Computed values

When a neutral Ti vacancy defect (Vac_Ti) in InIr₂Ti in P4/mmm, #123 (supercell size: 32 atoms, reference: pure elements) is calculated with GGA-PBEsol, the formation energy E_f is 3.71 eV.
We ran mBEEF on a neutral S vacancy defect (Vac_S) (site 3 of 4) in S₄Se₆Sn₄Zr in P3m1, #156 (supercell size: 45 atoms, reference: pure elements) (remark: doubtful: it includes the strain energy of another functional's geometry) and found that its formation energy E_f is 1.29 eV.
We ran r²SCAN on a neutral Pt vacancy (next to 4 Pt and 8 Zn) in Pt3AuZn2 in P4/mmm (24-atom cell, from the pure elements) and found that its formation energy E_f is 1.15 eV.
We ran rVV10 on a neutral Sn antisite on the Zr site (Sn_Zr) in Hf₂S₁₀SnZr₂ in P1̄, #2 (supercell size: 30 atoms, reference: pure elements) and found that its formation energy E_f is 3.86 eV.
We ran optPBE-vdW on a neutral Pt antisite on the Zr site (Pt_Zr) in AlPt₆Zr in P4/mmm, #123 (supercell size: 32 atoms, reference: pure elements) (remark: doubtful: it includes the strain energy of another functional's geometry) and found that its formation energy E_f is 4.63 eV.
We ran r2SCAN-L on a neutral As-on-P antisite in InAl3PAs3 in Pmm2 (32-atom cell, from the pure elements) and found that its formation energy E_f is 0.19 eV.
When a neutral Ga vacancy defect (Vac_Ga) (next to 8 Ga and 4 Hf) in Ga₅Hf₂Mo in I4/mmm, #139 (supercell size: 32 atoms, reference: pure elements) is calculated with GGA-PBEsol, the formation energy E_f is 0.58 eV.
When a neutral Ir vacancy defect (Vac_Ir) in IrNbTa₂ in P4₂/mmc, #131 (supercell size: 32 atoms, reference: pure elements) is calculated with r2SCAN+SOC (remark: doubtful: it includes the strain energy of another functional's geometry), the formation energy E_f is 6.08 eV.
We ran PET-OMat-S+D3(BJ) (machine-learned potential) on a neutral Cu interstitial in InAl4As4Sb in R3m (40-atom cell, from the pure elements) and found that its formation energy E_f is 1.31 eV.
We ran MACE-MPA-0+D3(BJ) (machine-learned potential) on a neutral Li vacancy defect (Vac_Li) in Bi₂LiO₆Ru in P2₁/c, #14 (supercell size: 40 atoms, reference: pure elements) (remark: not the ground state) and found that its formation energy E_f is 3.76 eV.
We ran HSE06 on a neutral Sb antisite on the Ga site (Sb_Ga) in GaNb₅Sb₂ in C2/c, #15 (supercell size: 32 atoms, reference: pure elements) (remark: doubtful: it includes the strain energy of another functional's geometry) and found that its formation energy E_f is 0.86 eV.
We ran LDA on a neutral native Si interstitial (Siᵢ) in CoHfSi in Pnma, #62 (supercell size: 24 atoms, reference: pure elements) (remark: doubtful: it includes the strain energy of another functional's geometry) and found that its formation energy E_f is 2.08 eV.
When a neutral Ba interstitial in BaScAsO5 in C2/c (32-atom cell, from the pure elements) is calculated with vdW-DF2 (remark: doubtful: it includes the strain energy of another functional's geometry), the formation energy E_f is 1.42 eV.
When a neutral Zn antisite on the Au site (Zn_Au) in Au₂Cu₃Zn₃ in Pmmm, #47 (supercell size: 32 atoms, reference: pure elements) is calculated with GGA-PBEsol, the formation energy E_f is 0.31 eV.
When neutral interstitial O (Oᵢ) in F₆Li₂W in P3̄1m, #162 (supercell size: 27 atoms, reference: pure elements) is calculated with r2SCAN+rVV10 (remark: doubtful: it includes the strain energy of another functional's geometry), the formation energy E_f is -3.81 eV.
When a neutral Sn vacancy defect (Vac_Sn) (site 2 of 3) in SSe₉Sn₃Ti₂ in P1, #1 (supercell size: 30 atoms, reference: pure elements) is calculated with HSE06+D3(BJ) (remark: doubtful: it includes the strain energy of another functional's geometry), the formation energy E_f is 3.70 eV.
We ran vdW-DF2 on a neutral Ba vacancy defect (Vac_Ba) in Ba₂Co₂LaO₈Ta in P4/mmm, #123 (supercell size: 28 atoms, reference: pure elements) (remark: doubtful: it includes the strain energy of another functional's geometry) and found that its formation energy E_f is 5.06 eV.
When a neutral W antisite on the Mo site (W_Mo) (next to 1 Mo and 7 W) in Mo₃TaW₈ in C2/m, #12 (supercell size: 36 atoms, reference: pure elements) is calculated with HSE06 (remark: doubtful: it includes the strain energy of another functional's geometry), the formation energy E_f is -0.04 eV.
We ran BEEF-vdW on a neutral Pt-on-Ca antisite in CaPt4Al6 in P-6m2 (66-atom cell, from the pure elements) (remark: doubtful: it includes the strain energy of another functional's geometry) and found that its formation energy E_f is 2.76 eV.
When neutral interstitial B (Bᵢ) in Ba₂Pt₃Si₄Zn in P4̄m2, #115 (supercell size: 30 atoms, reference: pure elements) is calculated with PET-OMAD-S (machine-learned potential), the formation energy E_f is 1.02 eV.
When a neutral Zr vacancy defect (Vac_Zr) (next to 12 Cr and 4 Zr) in AlCr₈Zr₃ in P3m1, #156 (supercell size: 36 atoms, reference: pure elements) is calculated with MACE-MPA-0 (machine-learned potential), the formation energy E_f is 3.61 eV.
When a neutral Bi vacancy defect (Vac_Bi) in BiMgRb in P4/nmm, #129 (supercell size: 24 atoms, reference: pure elements) is calculated with r2SCAN+rVV10 (remark: doubtful: it includes the strain energy of another functional's geometry), the formation energy E_f is 3.40 eV.
When a neutral In vacancy defect (Vac_In) in Au₅Ca₄In in P4/mmm, #123 (supercell size: 40 atoms, reference: pure elements) is calculated with optPBE-vdW (remark: doubtful: it includes the strain energy of another functional's geometry), the formation energy E_f is 0.44 eV.
We ran HSE06 on a neutral W-on-Ti antisite (12-fold site) in Ti4WIn3 in P4/mmm (32-atom cell, from the pure elements) (remark: doubtful: it includes the strain energy of another functional's geometry) and found that its formation energy E_f is 2.15 eV.
We ran BEEF-vdW on a neutral Al vacancy (site 2 of 4) in GaAl4P2As3 in Imm2 (30-atom cell, from the pure elements) (remark: doubtful) and found that its formation energy E_f is 4.36 eV.
We ran HSE06 on a neutral Al vacancy in BaAl2Si2 in I4/mmm (25-atom cell, from the pure elements) (remark: doubtful: it includes the strain energy of another functional's geometry) and found that its formation energy E_f is 1.40 eV.
When a neutral Yb vacancy defect (Vac_Yb) (site 3 of 3) in Ag₃Yb₅ in Fmmm, #69 (32-atom simulation cell, Yb-rich chemical potentials) is calculated with r²SCAN (remark: doubtful: it includes the strain energy of another functional's geometry), the formation energy E_f is 1.51 eV.
We ran r2SCAN+SOC on a neutral As vacancy defect (Vac_As) (site 2 of 2) in Al₂As₃In₂N in Amm2, #38 (supercell size: 32 atoms, reference: pure elements) (remark: doubtful: it includes the strain energy of another functional's geometry) and found that its formation energy E_f is 1.28 eV.
We ran HSE06 on a neutral In vacancy in V3InC2 in P63/mmc (48-atom cell, from the pure elements) (remark: doubtful: it includes the strain energy of another functional's geometry) and found that its formation energy E_f is 1.25 eV.
We ran GGA-PBEsol on a neutral Au vacancy in Zr2AuC in P21/m (32-atom cell, from the pure elements) and found that its formation energy E_f is 2.18 eV.
When a neutral Zr vacancy defect (Vac_Zr) in NbSi₂Zr₂ in P4/mbm, #127 (supercell size: 30 atoms, reference: pure elements) is calculated with r2SCAN+D3(BJ)-ATM, the formation energy E_f is 5.07 eV.
When neutral interstitial O (Oᵢ) in AgMg₂Y in Cmcm, #63 (supercell size: 32 atoms, reference: pure elements) is calculated with LDA (remark: doubtful: it includes the strain energy of another functional's geometry), the formation energy E_f is -5.29 eV.